amorphous HfO2 with 6.7 OH per nm², reaction O-H* + HfCp(NMe2)3 → O-Hf(C5H5)(NMe2)2* + HNMe2 (HfCp(NMe2)3 = (cyclopentadienyl)tris(dimethylamido)hafnium) at a full inhibitor layer of butanethiol (bound by BuSH + OH* → C4H9S* + H2O; 3.3 per nm²), less one molecule per cell,, 1.19 nm² cell, gas at 10 Pa by transition-state theory on ωB97M-V//r2SCAN+rVV10 (remark: not checked against measurements; an unconfirmed saddle; one patch of a glass that a learned potential made; the separated products may be too high; with estimated vibrations) -> log10 of the net rate per site in s⁻¹, ignoring competing reactions (150 °C) 4.1, log10 of the net rate per site in s⁻¹, ignoring competing reactions (250 °C) 3.3, log10 of the net rate per site in s⁻¹, ignoring competing reactions (350 °C) 2.3
bare W(110), reaction Mo(PhEt)2 → C16H19Mo* + H* (by C-H scission; Mo(PhEt)2 = bis(ethylbenzene)molybdenum) at a full inhibitor layer of pyridine (bound by pyridine → C5H4N* + ½ H2; 4.7 per nm²), 1.48 nm² cell, gas at 10 Pa by transition-state theory on optB88-vdW//r2SCAN+rVV10 (remark: not checked against measurements; a structure isn't fully relaxed; assumes that the H is carried off; the inhibitors move aside, over an unknown barrier; with estimated vibrations) -> log10 of the net rate per site in s⁻¹, ignoring competing reactions (150 °C) -14.1, log10 of the net rate per site in s⁻¹, ignoring competing reactions (250 °C) -12.0, log10 of the net rate per site in s⁻¹, ignoring competing reactions (350 °C) -10.5
amorphous Si<sub>3</sub>N<sub>4</sub> with 4.3 NH<sub>2</sub> and 4.3 NH per 100 Å² of surface, reaction N-H* + Hf(NMe2)4 → N-Hf(NMe2)3* + HNMe2 (Hf(NMe2)4 = tetrakis(dimethylamido)hafnium) at a full inhibitor layer of 1,2,4-triazole (bound by triazole + NH2* → C2H2N3* + NH3; 3.4 per nm²), less one molecule per cell,, lateral cell area 1.16 nm², under 10 Pa of gas by transition-state theory on HSE06-D3(BJ)//r2SCAN+rVV10 (remark: not checked against measurements; its edge-sharing tetrahedra may be unusually reactive; one patch of a glass that a learned potential made; the slab has a lower form; with estimated vibrations) -> log10 of the net rate per site in s⁻¹, ignoring competing reactions (150 °C) -4.8, log10 of the net rate per site in s⁻¹, ignoring competing reactions (250 °C) -5.0, log10 of the net rate per site in s⁻¹, ignoring competing reactions (350 °C) -5.2
methyl-terminated amorphous SiO<sub>2</sub> with residual OH (2.8 Si-CH<sub>3</sub> and 1.4 OH per nm²), a model of SiOCH, reaction O-H* + Ru(tmm)(CO)3 → O-Ru(CO)3(tmm·H)* (Ru(tmm)(CO)3 = tricarbonyl(trimethylenemethane)ruthenium) at a full inhibitor layer of HCOOH (bound by HCOOH + OH* → CHO2* + H2O; 1.4 per nm²), less one molecule per cell,, lateral cell area 1.45 nm², under 10 Pa of gas by transition-state theory on optB88-vdW//r2SCAN+rVV10 (remark: not checked against measurements; one patch of a glass that a learned potential made; the product can fall back, so it assumes a further step that takes 1 s; the slab may have a lower form; with estimated vibrations) -> log10 of the net rate per site in s⁻¹, ignoring competing reactions (150 °C) -25.7, log10 of the net rate per site in s⁻¹, ignoring competing reactions (250 °C) -23.5, log10 of the net rate per site in s⁻¹, ignoring competing reactions (350 °C) -21.9
a-Al<sub>2</sub>O<sub>3</sub> (7.2 OH/nm²), reaction Mo(CO)6 → Mo(CO)5* + CO at a full inhibitor layer of bis(dimethylamino)dimethylsilane (bound by SiMe2(NMe2)2 + H* → SiC4H12N* + C2H7N; 1.8 per nm²), lateral cell area 1.11 nm², under 10 Pa of gas by transition-state theory on ωB97M-V//r2SCAN+rVV10 (remark: not checked against measurements; one patch of a glass that a learned potential made; the slab has a lower form; with estimated vibrations) -> log10 of the net rate per site in s⁻¹, ignoring competing reactions (150 °C) -12.4, log10 of the net rate per site in s⁻¹, ignoring competing reactions (250 °C) -10.2, log10 of the net rate per site in s⁻¹, ignoring competing reactions (350 °C) -8.7
clean ruthenium (0001) surface, reaction [C6H17N2Si]* + Ru(chd)(CO)3 → [C6H17N2Si]Ru(chd)(CO)2* + CO (Ru(chd)(CO)3 = tricarbonyl(1,3-cyclohexadiene)ruthenium) at a full inhibitor layer of bis(dimethylamino)dimethylsilane (bound by SiMe2(NMe2)2 → SiC6H17N2* + ½ H2; 1.9 per nm²), lateral cell area 1.57 nm², under 10 Pa of gas by transition-state theory on rev-vdW-DF2//r2SCAN+rVV10 (remark: not checked against measurements; a spectator ligand has slipped on or left its metal; from a constrained structure, not a true saddle; the true top may be higher; with estimated vibrations) -> log10 of the net rate per site in s⁻¹, ignoring competing reactions (150 °C) -22.3, log10 of the net rate per site in s⁻¹, ignoring competing reactions (250 °C) -18.8, log10 of the net rate per site in s⁻¹, ignoring competing reactions (350 °C) -16.4
clean molybdenum (110) surface, reaction Ru(tmm)(CO)3 → C7H5O3Ru* + H* (by C-H scission; Ru(tmm)(CO)3 = tricarbonyl(trimethylenemethane)ruthenium) at a full inhibitor layer of ethanol (bound by EtOH → C2H5O* + ½ H2; 5.9 per nm²), less one molecule per cell,, lateral cell area 1.54 nm², under 10 Pa of gas by transition-state theory on r2SCAN+rVV10 (remark: not checked against measurements; a lower path may exist; assumes that the H is carried off; from a constrained structure, not a true saddle; the inhibitors move aside, over an unknown barrier; the reference layer relaxed to a lower form; the top may be a constrained point on the way into the layer; with estimated vibrations) -> log10 of the net rate per site in s⁻¹, ignoring competing reactions (150 °C) -6.8, log10 of the net rate per site in s⁻¹, ignoring competing reactions (250 °C) -5.8, log10 of the net rate per site in s⁻¹, ignoring competing reactions (350 °C) -5.1
a-TiO<sub>2</sub> (4.1 OH/nm²), reaction O-H* + Ru(EtCp)2 → O-Ru(EtCp)* + EtCpH (Ru(EtCp)2 = bis(ethylcyclopentadienyl)ruthenium) at a full inhibitor layer of aniline (bound by aniline + OH* → C6H6N* + H2O; 2.7 per nm²), less one molecule per cell,, lateral cell area 1.46 nm², under 10 Pa of gas by transition-state theory on optB88-vdW//r2SCAN+rVV10 (remark: not checked against measurements; an unconfirmed saddle; one patch of a glass that a learned potential made; the separated products may be too high; with estimated vibrations) -> log10 of the net rate per site in s⁻¹, ignoring competing reactions (150 °C) -6.1, log10 of the net rate per site in s⁻¹, ignoring competing reactions (250 °C) -4.0, log10 of the net rate per site in s⁻¹, ignoring competing reactions (350 °C) -3.3
clean copper (111) surface, reaction [C6H4N3]* + Hf(NMe2)4 → NMe2* + [C6H4N3]Hf(NMe2)3* (Hf(NMe2)4 = tetrakis(dimethylamido)hafnium) at a full inhibitor layer of benzotriazole (bound by benzotriazole → C6H4N3* + ½ H2; 4.7 per nm²), lateral cell area 1.48 nm², under 10 Pa of gas by transition-state theory on r2SCAN+rVV10 (remark: not checked against measurements; a structure isn't fully relaxed; from a constrained structure, not a true saddle; the final products' energy is unknown; with estimated vibrations) -> log10 of the net rate per site in s⁻¹, ignoring competing reactions (150 °C) -60.3, log10 of the net rate per site in s⁻¹, ignoring competing reactions (250 °C) -49.8, log10 of the net rate per site in s⁻¹, ignoring competing reactions (350 °C) -42.6
bare (100) face of TiN, reaction Ru(EtCp)(dmpd) → Ru(EtCp)* + dmpd* (Ru(EtCp)(dmpd) = (2,4-dimethylpentadienyl)(ethylcyclopentadienyl)ruthenium) at a full inhibitor layer of acetylacetone (enol) (bound by Hacac → C5H7O2* + ½ H2; 3.4 per nm²), less one molecule per cell,, lateral cell area 1.78 nm², under 10 Pa of gas by transition-state theory on optB88-vdW//r2SCAN+rVV10 (remark: not checked against measurements; from a constrained structure, not a true saddle; its electronic state is in doubt; the final products' energy is unknown; with estimated vibrations) -> log10 of the net rate per site in s⁻¹, ignoring competing reactions (150 °C) -52.9, log10 of the net rate per site in s⁻¹, ignoring competing reactions (250 °C) -43.1, log10 of the net rate per site in s⁻¹, ignoring competing reactions (350 °C) -36.4